First-principles data

We ran harmonic transition-state theory on RPBE//rev-vdW-DF2 on the decomposition of *CCCCC to *CCCC and *C over CsCl-type RuSi(110) with mixed Ru/Si termination (remark: the surface itself rearranges) and found that its log10 of the backward rate constant in s⁻¹ (300 °C, per site at unit coverages) is 1.6.

We ran ωB97X-D3(BJ) on gaseous Zn(nPr)⁺ (singlet, cation of: propylzinc) and found that its zero-point energy is 2.541 eV.